Calculated properties

Task: estimate the r2SCAN+rVV10 result for ordered CdTe0.25Se0.75 in P-43m.
Answer: net magnetic moment μ 0.00 μB per atom

Task: estimate the HSE06+D3 result for CdGa2S4 (cadmium gallium sulfide) in I-4.
Answer: net magnetic moment μ 0.00 μB per atom

Task: estimate the r2SCANh result for ordered Mg0.6Hg0.4Se in C2.
Answer: net magnetic moment μ 0.00 μB per atom

Q: What does PBEsol give for ScMoSi (scandium molybdenum silicide) in P-62m?
A: The net magnetic moment μ is 0.00 μB per atom.

Q: What does r2SCAN+rVV10 give for ordered In0.875Al0.125As in F-43m?
A: The net magnetic moment μ is 0.00 μB per atom.

Q: What does r2SCAN+rVV10 give for SmCuS2 (samarium copper sulfide) in P21/c (remark: 4f moments left out)?
A: The net magnetic moment μ is 0.00 μB per atom.

Q: What does r2SCANh give for CuZn3InS5 (copper zinc indium sulfide) in C2221?
A: The net magnetic moment μ is 0.00 μB per atom.

As measured, Co2TiGe (Fm-3m) has a saturation moment per atom of 0.485 μB (L2_1).
Task: estimate the r²SCAN result for L21 Co2TiGe.
Answer: net magnetic moment μ 0.50 μB per atom